First-principles data

| Compound | Symmetry | Case | Theory | Remark | Result | experiment |
|---|---|---|---|---|---|---|
| Ni2CuZn3 | P4/mmm | -2% biaxial strain in the (110) plane | RPBE | - | volume 12.5 Å³/atom | - |
| Ga3PAsSb | Imm2, #44 | - | GW (G0W0@PBE) | - | calculated band gap 1.05 eV | - |
| Cu (copper) | Fm-3m, #225 | - | GGA-PBE | - | density of states within about 0.2 eV of the Fermi level 0.305 states/eV per atom; mean Fermi velocity 10.89 10⁵ m/s; shear modulus (Hill average) 50.48 GPa; Young's modulus (Hill average) 135.3 GPa; elastic constant C11 176.0 GPa; elastic constant C12 124.0 GPa | shear modulus 46 GPa (99.90% pure), Young's modulus 129.8 GPa (298 K, OFHC grade), C11 168 GPa (fcc, single crystal), C12 121.4 GPa (A1, single crystal, 298 K, adiabatic) |
| In2PBr | - | sheet, -1.2% biaxial strain in its plane | GGA-PBEsol | doubtful: the k-points may have missed a band edge, or a crossing of bands | ionization energy 5.42 eV | - |
| rock-salt SnSe | Fm-3m | - | r²SCAN | - | shear modulus (Hill average) 32.32 GPa; Young's modulus (Hill average) 80.81 GPa; elastic constant C11 137.5 GPa; elastic constant C12 12.10 GPa; elastic constant C44 20.04 GPa; Poisson's ratio (Hill average) 0.250 | SnSe (Pnma): Poisson's ratio 0.37 (ultrasonic pulse echo); SnSe (α, Pnma): shear modulus 16 GPa, Young's modulus 39 GPa |
| Al4Se3S | P3m1, #156 | biaxial ε_∥ = +1.5%, (0001) plane | HSE06@PBE | - | calculated band gap 1.84 eV | - |
| cubic cesium lead tribromide | Pm-3m, #221 | uniaxial strain ε = -1% along [110] | HSE06@PBE | - | calculated band gap 1.95 eV | - |
| WMoSe2Te2 | P-6m2 | -0.75% biaxial strain in the (0001) plane | PBE+D3(BJ) | - | lattice constant a 3.362 Å; lattice constant c 13.25 Å; density 8.871 g/cm³; mean distance to the nearest neighbour 2.626 Å; shortest distance from W to its first shell of neighbours 2.706 Å; longest distance from W to its first shell of neighbours 2.706 Å | - |